Computed values

| Crystal | System | Method | Remark | Enthalpy at 298 K relative to the separated reactants [kJ/mol] |
|---|---|---|---|---|
| the reactant complex of the gas-phase oxidative addition Mo(CH2CHCH2)Cp(CO) + HI → MoH(CH2CHCH2)CpI(CO) | singlet | r²SCAN-D4//ωB97X-D3(BJ) | not checked against measurements | -73.5 |
| the reactant complex of the gas-phase ligand exchange TiF4 + SiH3N(CH3)2 → Ti(N(CH3)2)F3 + SiH3F | singlet | r²SCAN-D4//ωB97X-D3(BJ) | not checked against measurements | -66.7 |
| reactant complex of the gas-phase reaction Al(CH3CH(CH3)O)(CH3)2 + SiH(NH2)3 → AlH(CH3CH(CH3)O)(CH3) + Si(CH3)(NH2)3 | singlet; second reactant: a molecular model of a hydride on nitride; surface modeled: silicon nitride | PW6B95-D3(BJ)//ωB97X-D3(BJ) | not checked against measurements | -108.2 |
| reactant complex of the gas-phase abstraction Ti(N(CH3)2)4 + CH3 → Ti(CH3NCH2)(N(CH3)2)3 + CH4 | S = 1/2 | ωB97M-V//ωB97X-D3(BJ) | not checked against measurements | -7.5 |
| the reactant complex of the gas-phase oxidative addition Ni(PF3)3 + Si2H6 → Ni(SiH3)2(PF3)3 | singlet | PBE0-D3(BJ)//ωB97X-D3(BJ) | not checked against measurements | -80.4 |
| the reactant complex of the gas-phase insertion MoOF4 + SiCl2 → MoO(SiCl2F)F3 | singlet | ωB97M-V//ωB97X-D3(BJ) | not checked against measurements | -37.5 |
| TiCl₄···(CH₃)₂NNH₂ reactant complex on the gas-phase protonolysis pathway to Ti(CH₃N(CH₃)NH)Cl₃ + HCl | total electron spin 0 | PW6B95-D3(BJ)//ωB97X-D3(BJ) | not checked against measurements | -73.1 |
| reactant complex of the gas-phase reaction Zr(N(CH3)2)4 + cyclo[NHSiH2NHSiH2] → Zr(cyclo[NSiH2NHSiH2])(N(CH3)2)3 + HN(CH3)2 | singlet; second reactant: a molecular model of a silazane ring of two Si; surface modeled: silicon nitride | PW6B95-D3(BJ)//ωB97X-D3(BJ) | not checked against measurements; a structure keeps a stray imaginary mode | -85.6 |
| initial complex of YCl₃ with Si₂H₆ on the gas-phase ligand-exchange pathway to YHCl₂ + SiH₃SiH₂Cl | total electron spin 0 | PBE0-D3(BJ)//ωB97X-D3(BJ) | not checked against measurements | -49.4 |
| reactant adduct in the vapor-phase protolysis step MoOF₄ + HCOOH → MoO(HCOO)F₃ + HF | total electron spin 0 | r²SCAN-D4//ωB97X-D3(BJ) | not checked against measurements | -76.5 |
| gas-phase H + RuOF₄ abstraction product complex before dissociation into RuOF₃ and HF | S = 1/2 | ωB97M-V//ωB97X-D3(BJ) | not checked against measurements | -337.0 |
| reactant complex of the gas-phase protolysis Rh(C2H4)2(acac) + HCOOH → Rh(C2H4)2(HCOO) + Hacac | singlet; Hacac: acetylacetone (enol), acac: acetylacetonate | PBE0-D3(BJ)//ωB97X-D3(BJ) | not checked against measurements | -36.6 |
| product complex of the gas-phase reaction HCl + Si(OH)3(Si(OH)3) → SiH(OH)3 + SiCl(OH)3 | singlet; second reactant: a molecular model of an oxygen vacancy, which is an Si-Si bond; surface modeled: silica | ωB97M-V//ωB97X-D3(BJ) | not checked against measurements | -167.8 |
| intermediate complex on the reactant side of the transition state for the gas-phase insertion GeH₄ + GeH₂ → GeH₃GeH₃ | total electron spin 0 | ωB97M-V//ωB97X-D3(BJ) | not checked against measurements | -31.9 |
| gas-phase ligand-exchange intermediate (reactants AlF₃ + Al(CH₃)₃, products Al(CH₃)F₂ + Al(CH₃)₂F) | singlet spin state, old bonds retained alongside the new | ωB97M-V//ωB97X-D3(BJ) | not checked against measurements | -163.2 |
| reactant-side complex on the gas-phase pathway from C₆H₅NH₂ + cyclo[OSiH₂OSiH₂OSiH₂OSiH₂] to C₆H₅NHSiH₂OSiH₂OSiH₂OSiH₂OH | singlet; second reactant: a molecular model of a siloxane ring of four Si; surface modeled: silica | r²SCAN-D4//ωB97X-D3(BJ) | not checked against measurements | -28.9 |
| reactant complex of the gas-phase oxygen transfer Ru(tmm)(CO)2 + N2O → RuO(tmm)(CO)2 + N2 | singlet; tmm: trimethylenemethane | PW6B95-D3(BJ)//ωB97X-D3(BJ) | not checked against measurements | -68.0 |
| intermediate species in the formation of WH(BH₂O)Cl₄ from WOCl₄ and BH₃ by gas-phase addition | singlet spin state, old bonds retained alongside the new | PBE0-D3(BJ)//ωB97X-D3(BJ) | not checked against measurements | -63.6 |
| reactant complex of the gas-phase reaction Hf(CH3O)(MeCp)2(CH3) + cyclo[OSiH2OSiH2] → Hf(OSiH2OSiH2OCH3)(MeCp)2(CH3) | singlet; second reactant: a molecular model of a siloxane ring of two Si; surface modeled: silica | ωB97M-V//ωB97X-D3(BJ) | not checked against measurements | -36.5 |
| complex of Zr(C₂H₅)F₃ with Al(C₂H₅)₂F formed when ZrF₄ and Al(C₂H₅)₃ exchange ligands in the gas phase | total electron spin 0 | r²SCAN-D4//ωB97X-D3(BJ) | not checked against measurements | -137.3 |
| an intermediate of the gas-phase ligand exchange AlF3 + AlI3 → AlF2I + AlFI2 | singlet, with both the old and the new bonds | PW6B95-D3(BJ)//ωB97X-D3(BJ) | not checked against measurements | -154.7 |
| reactant complex of the gas-phase reaction Al(CH3CH(CH3)O)(CH3)2 + Si(OH)(OSiH3)3 → Al(CH3CH(CH3)O)(CH3)(OH) + Si(CH3)(OSiH3)3 | singlet; second reactant: a molecular model of a lone silanol; surface modeled: silica | ωB97M-V//ωB97X-D3(BJ) | not checked against measurements | -99.3 |
| an intermediate of the gas-phase silylation Ru(EtCp)2 + SiH4 → Ru(EtCp)(SiH3) + EtCpH | singlet, whose only reacting bonds are the old Ru-C and the new Ru-Si; EtCpH: 1-ethylcyclopentadiene | ωB97M-V//ωB97X-D3(BJ) | not checked against measurements | 111.4 |
| MoOCl₄···H₂O reactant complex on the gas-phase addition pathway to Mo(OH)₂Cl₄ | total electron spin 0 | PW6B95-D3(BJ)//ωB97X-D3(BJ) | not checked against measurements | -52.0 |